DFT-PBE run on baddeleyite-type HfO2 (remark: doubtful: it includes the strain energy of another functional's geometry) finished: energy relative to the P42/nmc structure = -47.24 meV/atom
DFT (LDA) run on fluorite TiO2 finished: energy relative to the P42/nmc structure = 115.9 meV/atom